According to r²SCAN, Ti6Pt7Al16 (Fm-3m) has a net spin moment of 0.0 μB per atom.

At the r²SCAN level, TlThN (P4/nmm) shows a net spin moment of 0.0 μB per atom.

According to HSEsol, Mg12Zn11SnSe24 (Pm) has a net spin moment of 0.0 μB per atom.

According to r²SCAN, ScHf3Zr2 (P-62m) has a net spin moment of 0.0 μB per atom.

At the r²SCAN level, ScFeB4 (Pbam) shows a net spin moment of 0.0 μB per atom.

At the HSE level, CaTm2Ge4O12 (Cmme) (remark: 4f moments left out) shows a net spin moment of 0.0 μB per atom.

According to HSE, Y16C7NS8 (P-1) has a net spin moment of 0.0 μB per atom.

At the r²SCAN+rVV10 level, Ga2BiTe (I41/amd) shows a net spin moment of 0.0 μB per atom.

At the r²SCAN level, CaSnO3 (Pnma) shows a net spin moment of 0.0 μB per atom.

According to r²SCAN, Mg8Sn (Cmcm) has a net spin moment of 0.0 μB per atom.

At the r²SCAN+rVV10 level, Ba3Si2B6O16 (P-1) shows a net spin moment of 0.0 μB per atom.

At the HSE06+D3 level, Ag2HgGeSe2S2 (C2) shows a net spin moment of 0.0 μB per atom.

According to r²SCAN, Sc6AsS3 (P21/m) has a net spin moment of 0.0 μB per atom.

At the r²SCAN level, L-SbOF (Pnma) shows a net spin moment of 0.0 μB per atom.

According to vdW-DF-cx, monoclinic TaTe2 (C2/m) has a net spin moment of 0.0 μB per atom.

At the r²SCAN level, BaCuSb (P63/mmc) shows a net spin moment of 0.0 μB per atom.